DFT results

When Y3Ga11 in Immm is calculated with r2SCAN meta-GGA, the stiffness coefficient c44 is 41.7 GPa, the stiffness coefficient c55 is 42.7 GPa and the stiffness coefficient c66 is 43.1 GPa. When Y3CoPd intermetallic in P21/m, monoclinic is calculated with r2SCAN meta-GGA, the stiffness coefficient c44 is 27.4 GPa, the stiffness coefficient c55 is 24.2 GPa, the stiffness coefficient c66 is 27.3 GPa, the stiffness coefficient c15 is 3.0 GPa, the stiffness coefficient c25 is -3.4 GPa and the stiffness coefficient c35 is 0.2 GPa. We ran r2SCAN meta-GGA on GdPd2Si (gadolinium palladium silicide) in Pnma, orthorhombic and found that its stiffness coefficient c11 is 179 GPa, its stiffness coefficient c12 is 109 GPa, its stiffness coefficient c13 is 100 GPa, its stiffness coefficient c22 is 225 GPa, its stiffness coefficient c23 is 93.7 GPa and its stiffness coefficient c33 is 181 GPa. We ran r2SCAN meta-GGA on Ca4PdAg3 intermetallic in Pmm2, orthorhombic and found that its stiffness coefficient c44 is 23.5 GPa, its stiffness coefficient c55 is 16.1 GPa and its stiffness coefficient c66 is 24.1 GPa. When V11Ge8 (vanadium germanide) in Pnma, orthorhombic is calculated with r2SCAN meta-GGA, the stiffness coefficient c44 is 90.1 GPa, the stiffness coefficient c55 is 99.8 GPa and the stiffness coefficient c66 is 94.6 GPa. When Cu5Au2Zn4 intermetallic in C2/m, monoclinic is calculated with r2SCAN meta-GGA, the stiffness coefficient c46 is -2.2 GPa. We ran r2SCAN meta-GGA on Sr2MgAu in Amm2 and found that its stiffness coefficient c11 is 39.8 GPa, its stiffness coefficient c12 is 24.5 GPa, its stiffness coefficient c13 is 21.2 GPa, its stiffness coefficient c22 is 34.1 GPa, its stiffness coefficient c23 is 21.2 GPa and its stiffness coefficient c33 is 39.4 GPa. When EuCrO4(OH) in P21/c is calculated with r2SCAN meta-GGA, the stiffness coefficient c11 is 102 GPa, the stiffness coefficient c12 is 20.2 GPa, the stiffness coefficient c13 is 43.1 GPa, the stiffness coefficient c22 is 72.2 GPa, the stiffness coefficient c23 is 44.0 GPa and the stiffness coefficient c33 is 115 GPa. When Ga2SeS2 in Cc, monoclinic is calculated with r2SCAN meta-GGA, the stiffness coefficient c11 is 57.1 GPa, the stiffness coefficient c12 is 16.8 GPa, the stiffness coefficient c13 is 19.8 GPa, the stiffness coefficient c22 is 56.9 GPa, the stiffness coefficient c23 is 25.4 GPa and the stiffness coefficient c33 is 113 GPa. We ran r2SCAN meta-GGA on Ta8Sn intermetallic in I4/mmm, tetragonal (remark: elastically unstable) and found that its stiffness coefficient c11 is 190 GPa, its stiffness coefficient c12 is 221 GPa, its stiffness coefficient c13 is 163 GPa, its stiffness coefficient c33 is 247 GPa, its stiffness coefficient c44 is 85.0 GPa and its stiffness coefficient c66 is 72.0 GPa. We ran r2SCAN meta-GGA on Ca5RhPd4 intermetallic in P4/mmm, tetragonal and found that its stiffness coefficient c11 is 96.4 GPa, its stiffness coefficient c12 is 47.4 GPa, its stiffness coefficient c13 is 54.6 GPa, its stiffness coefficient c33 is 76.8 GPa, its stiffness coefficient c44 is 28.2 GPa and its stiffness coefficient c66 is 31.5 GPa. When Mg3TiAu4 intermetallic in Pmmm, orthorhombic is calculated with r2SCAN meta-GGA, the stiffness coefficient c11 is 127 GPa, the stiffness coefficient c12 is 89.1 GPa, the stiffness coefficient c13 is 88.1 GPa, the stiffness coefficient c22 is 131 GPa, the stiffness coefficient c23 is 90.3 GPa and the stiffness coefficient c33 is 132 GPa.